Formula  Symmetry  Case  Theory  Surface energy γ [J/m2]
orthorhombic PtSi  Pnma, orthorhombic  (010) facet, t<sub>film</sub> = 3.6 Å  PET-OMat-S (machine-learned potential)  1.07
InCl  Cmcm  (100) surface, 8.6 Å film  r²SCAN  0.15